compound & symmetry & method & harmonic mean of the directional hole effective masses [m_e] \\
\hline
Ga₂Sc₃AlN₄P₂ & Cm & r²SCAN & 1.702 \\